formula & space group & system & theory & result \\
\hline
Ru2ScP2 & I4/mmm, No. 139 & - & DFT (LDA) & DOS near EF (about ±0.2 eV) 0.391 states/eV per atom \\
CrV3 & P4/mmm, No. 123 & lattice parameters set to Ta3Cr values & DFT (PBEsol) & DOS near EF (about ±0.2 eV) 1.843 states/eV per atom; average Fermi velocity 2.752 10⁵ m/s; electron spin polarization in an energy window around EF -8.52 %; maximum atom-resolved spin moment 0.969 Bohr magnetons \\